[RPBE//r²SCAN+rVV10] SiO2(101) surface (α-cristobalite) bearing 4.9 OH/nm² as single silanols, reaction O-Co(C5H5)* + iPrOH → O-Co(OiPr)* + CpH (co-reactant's ligand exchange; following O-H* + CoCp2 → O-Co(C5H5)* + CpH; the grafted Co is bonded to one O and one OH of the surface), surface cell area 1.63 nm² (remark: not checked against measurements; the reference surface isn't in its lowest form; the reference surface relaxed to a lower form): ΔE_ads before reaction (negative if bound) = -0.36 eV
[r²SCAN+rVV10] amorphous Si3N4 functionalized with NH2 (4.3/nm²) and NH (4.3/nm²), etch step (*N)Si(OH)3 + H2O(g) → *NH + Si(OH)4(g) (H2O breaking the last Si-N back bond, with a neighbouring group of the surface as the proton's relay; once the site has reacted with 2 H2O), reacting Si initially has nearest neighbors O at 1.63, 1.64 and 1.64 Å and N at 1.71 Å and loses its bond to the one at 1.71 Å, 1.16 nm² cell (remark: not checked against measurements; one patch of a glass that a learned potential made; one site of one small amorphous model; the surface is metastable, as it has a lower form): energy of adsorption before reaction (negative = favourable) = -0.69 eV, reaction energy E_rxn (separated reactants to separated products, best of the sites sampled) = 0.51 eV
[HSE06-D3(BJ)//r²SCAN+rVV10] H-terminated Ge(111) (one H per surface Ge atom), etch step (*Ge)3Ge(NH2) + H2O(g) → (*Ge)2Ge(NH2)(OH) + *GeH (H2O breaking the Ge-Ge back bond), 1.25 nm² supercell (remark: not checked against measurements): energy of adsorption before reaction (negative = favourable) = -0.34 eV, relative energy of the product (separated reactants = 0) = 0.90 eV
[RPBE//r²SCAN+rVV10] otherwise H-passivated Si(001)-2×1 surface, reaction PCl3(g) → PCl2* + Cl* (dissociative adsorption) at neighbouring atoms of two dimers in one row (bare Si and bare Si), surface cell area 2.36 nm² (remark: not checked against measurements): ΔE_ads before reaction (negative if bound) = -0.14 eV, product energy referenced to the separated reactants = -2.36 eV
[r²SCAN+rVV10] hydrogen-covered InN(000-1), reaction Al(CH3)3(g) + H* → Al(CH3)2* + CH4(g) (exchange with a surface group; the molecule's C atom bonds to the surface group's H atom, and the rest of the molecule stays on the surface) at a surface N atom, H adatoms at 0.75 per surface atom, 1.30 nm² cell (remark: not checked against measurements): ΔE_ads before reaction (negative if bound) = -2.44 eV, overall reaction energy, from separated reactants to separated products = -1.22 eV, reaction energy excluding product desorption (separated reactants to adsorbed products) = -1.42 eV, E_des of the gaseous product = 0.20 eV
[r²SCAN+rVV10] +1.5% biaxially strained clean GaN(10-10), reaction Ga(CH3)3(g) → Ga(CH3)2* + CH3* (dissociative adsorption; Ga(CH3)2 goes to the N atom and CH3 to the Ga atom) at two bonded surface atoms (bare Ga and bare N), surface cell area 1.35 nm² (remark: not checked against measurements): ΔE_ads before reaction (negative if bound) = -1.61 eV, product energy referenced to the separated reactants = -2.52 eV
[ωB97M-V//r²SCAN+rVV10] pristine monoclinic HfO2(001), etch step PF3(g) → F (on 2 Hf) + PF2 (on 1 Hf and 1 O), with the surface's Hf-O parted (PF3 breaking its P-F bond), surface unit cell of 1.06 nm² (remark: not checked against measurements; the surface is metastable, as it has a lower form): adsorption energy of the reactant in the initial state, negative when bound = -0.84 eV, energy of reaction, separated reactants to product = -3.27 eV
[HSE06-D3(BJ)//r²SCAN+rVV10] hydroxylated α-Al2O3(0001), with 15.3 bridging OH per nm², reaction O-H* + SiH2(NMe2)2 → O-SiH2(NMe2)* + HNMe2 (first ligand exchange), 1.37 nm² cell (remark: not checked against measurements): pre-reaction adsorption energy (negative = energetically favorable) = -0.75 eV, energy of the separated products relative to the separated reactants = -0.72 eV, ΔE from infinitely separated reactants to infinitely separated products for the best of the sites tested = -1.07 eV, energy change on going from infinitely separated reactants to surface-bound products, before any desorb = -1.40 eV, desorption energy E_des of the gaseous product = 0.68 eV
[rev-vdW-DF2//r²SCAN+rVV10] θ-TaN(0001), with a full layer of NH in the places of the next N, reaction N-H* + Hf(NMe2)4 → N-Hf(NMe2)3* + HNMe2 (first ligand exchange), surface cell area 0.89 nm² (remark: not checked against measurements; its electronic state is in doubt): ΔE_ads before reaction (negative if bound) = -0.73 eV, overall reaction energy, from separated reactants to separated products = -0.82 eV, E_rxn at the most stable site found (separated products vs. separated reactants) = -0.96 eV, reaction energy excluding product desorption (separated reactants to adsorbed products) = -0.49 eV
[HSE06-D3(BJ)//r²SCAN+rVV10] otherwise H-terminated AlN(0001), reaction GeH4(g) + NH2* → NH(GeH3)* + H2(g) (exchange with a surface group; the two bonds swap partners) at a surface Al atom, H adatoms at 0.75 per surface atom, one of them on an adjacent Al, 1.00 nm² cell (remark: not checked against measurements; the surface rearranged as it relaxed): ΔE_ads before reaction (negative if bound) = -0.94 eV, overall reaction energy, from separated reactants to separated products = 0.26 eV, reaction energy excluding product desorption (separated reactants to adsorbed products) = -0.15 eV, E_des of the gaseous product = 0.41 eV
[HSE06-D3(BJ)//r²SCAN+rVV10] β-ZrF4(100) plus one ZrF4 formula unit, ligand transfer F* + TiCl4 → Cl* + TiFCl3, which hands Cl to the added Zr atom (originally bonded to 6 F; already with 2 Cl in place of as many F), surface unit cell of 1.54 nm² (remark: not checked against measurements): adsorption energy of the reactant in the initial state, negative when bound = -0.86 eV, E(adsorbed products) − E(separated reactants) = -0.36 eV
[RPBE//r²SCAN+rVV10] otherwise hydrogen-covered (11-20) face of 4H-SiC, reaction GeH4(g) → GeH3* + H* (dissociative adsorption; GeH3 goes to the C atom and H to the Si atom) at two bonded surface atoms (bare Si and bare C), 1.07 nm² surface cell (remark: not checked against measurements): pre-reaction adsorption energy (negative = energetically favorable) = 0.13 eV, final-state energy referenced to the separated reactants = -1.59 eV, reaction energy referenced to the separated reactants, for the most favourable site found = -2.26 eV
[RPBE//r²SCAN+rVV10] LaF3(0001), ligand transfer F* + SOCl2 → Cl* + SOFCl, which hands Cl to a top La atom (originally bonded to 9 F), surface unit cell of 1.33 nm² (remark: not checked against measurements): adsorption energy of the reactant in the initial state, negative when bound = 0.14 eV, net reaction energy including product desorption, relative to the separated reactants = 0.07 eV, E(adsorbed products) − E(separated reactants) = 0.30 eV, desorption energy (E_des) of the gas-phase product = -0.23 eV
[ωB97M-V//r²SCAN+rVV10] wurtzite-phase ZnO(10-10) carrying 3.0 terminal OH/nm², 3.0 bridging OH/nm² and 3.0 H2O/nm², reaction O-H* + BCl3 → O-BCl2* + HCl (first ligand exchange), surface cell area 1.34 nm² (remark: not checked against measurements; other bonds change too): ΔE_ads before reaction (negative if bound) = -1.96 eV, overall reaction energy, from separated reactants to separated products = -0.83 eV
[r²SCAN+rVV10] clean germanium (001) surface with a 2×1 reconstruction, reaction NH3(g) → NH2* + H* (dissociative adsorption; NH2 goes to the Ge atom and H to the Sn atom) at the two atoms of one dimer (bare Ge and bare Sn), surface cell area 2.56 nm² (remark: not checked against measurements): ΔE_ads before reaction (negative if bound) = -1.26 eV, product energy referenced to the separated reactants = -0.62 eV
[HSE06-D3(BJ)//r²SCAN+rVV10] ScF3(100), fivefold site, ligand transfer F* + BBr3 → Br* + BFBr2, which hands Br to a top Sc atom (originally bonded to 5 F), surface unit cell of 1.62 nm² (remark: not checked against measurements): adsorption energy of the reactant in the initial state, negative when bound = -1.47 eV, net reaction energy including product desorption, relative to the separated reactants = -0.68 eV, E(adsorbed products) − E(separated reactants) = -2.10 eV, desorption energy (E_des) of the gas-phase product = 1.42 eV